Simulation summary

[r2SCAN] low-density a-InGaZnO4 (ρ = 4.75 g/cm³), O atom (bonded to 1 In and 2 Ga at 1.82 to 2.10 Å) (the higher in coupling of 2 such), quenched, defect-free, sample ID 4 (remark: such values missed their lab check; a learned potential made the glass): quadrupole coupling C_Q of ¹⁷O = 5.47 MHz, field-gradient asymmetry η = 0.14